Computed values

We ran r2SCAN+rVV10 on HfCl4 adsorbed on a full inhibitor layer of 1-hexyne (bound by BuCCH → C6H9* + ½ H2; 6.3 per nm²) on clean Ru(0001) (supercell area of 1.57 nm²) and found that its shortest Hf–H distance between the molecule and an inhibitor (Hf in the molecule, H in the inhibitor) is 2.75 Å, its Hf height of the precursor above the pristine layer's top heavy atom is 3.4 Å and its net Bader charge on the adsorbed molecule is 0.00 e.
When methoxo(methyl)bis(methylcyclopentadienyl)hafnium adsorbed on a full inhibitor layer of pyridine (bound by pyridine → C5H4N* + ½ H2; 4.7 per nm²) on clean Cu(111) (supercell area of 1.48 nm²) is calculated with r2SCAN+rVV10, the shortest Hf–H distance between the molecule and an inhibitor (Hf in the molecule, H in the inhibitor) is 3.32 Å, the Hf height of the precursor above the pristine layer's top heavy atom is 3.8 Å and the net Bader charge on the adsorbed molecule is -0.01 e.
When tetrakis(dimethylamido)hafnium adsorbed on a full inhibitor layer of ethanol (bound by EtOH + OH* → C2H5O* + H2O; 5.9 per nm²) on amorphous HfO2 with 6.7 OH per nm² (1.19 nm² cell) is calculated with r2SCAN+rVV10 (remark: one patch of a glass that a learned potential made), the shortest Hf–H distance between the molecule and an inhibitor (Hf in the molecule, H in the inhibitor) is 3.10 Å, the Hf height of the precursor above the pristine layer's top heavy atom is 0.8 Å and the net Bader charge on the adsorbed molecule is 0.02 e.
When HfCl4 adsorbed on a full inhibitor layer of butylphosphonic acid (bound by BuPO3H2 + OH* → PC4H10O3* + H2O; 4.5 per nm²), less one molecule per cell, on hydroxylated monoclinic ZrO2(-111), with 4.5 bridging OH per nm² (1.33 nm² cell) is calculated with r2SCAN+rVV10 (remark: a better pose may have been missed; the reference layer relaxed to a lower form), the shortest Hf–H distance between the molecule and an inhibitor (Hf in the molecule, H in the inhibitor) is 2.70 Å, the Hf height of the precursor above the pristine layer's top heavy atom is -1.3 Å and the net Bader charge on the adsorbed molecule is 0.02 e.